Simulation summary

r²SCAN run on AlHf2W3 (#215) finished: net magnetic moment = 0.00 μB/atom
GGA-PBEsol run on Ge3Nb4(611) (#220) finished: surface energy = 1.96 J/m2
RPBE run on Fe2Co (P4/mmm), (103) surface finished: adsorption energy of H by RPBE = -0.54 eV, adsorption energy of N by RPBE = -0.72 eV, adsorption energy of H less that of N by RPBE = 0.19 eV
r2SCAN+rVV10 run on SnGe2As3 (C2/m) finished: bulk modulus = 32 GPa
r²SCAN run on Ni3CoO6 (Pc) finished: shear modulus = 122 GPa, Young's modulus = 313 GPa
r2SCAN+rVV10 run on K2Se4ZnZr (#70) finished: net magnetic moment = 0.00 μB/atom
HSE run on β-NbO5P (#62) finished: computed least direct gap = 4.12 eV, computed band gap with spin-orbit coupling = 4.12 eV
r2SCAN+U run on Mg8Ni15O24Pt (#35) finished: largest atomic moment = 1.67 μB, magnetisation = 0.05 T, lead of parallel spins over the best other order = -67 meV per magnetic atom
r2SCAN+rVV10 run on TlInTeO6 (P321) finished: density = 7.83 g/cm³, energy above competing phases = -8 meV/atom, cohesive energy = 4.07 eV/atom
r²SCAN run on Co4GaGe3Mg3Sn (#129) finished: volume = 15.8 Å³/atom
r²SCAN run on CdIn2SnP4 (I-4) finished: electronic permittivity by r2SCAN = 10.22
r2SCAN+rVV10 run on CsHfN4Re (#166) finished: density = 5.91 g/cm³, energy above competing phases = 88 meV/atom, cohesive energy = 5.76 eV/atom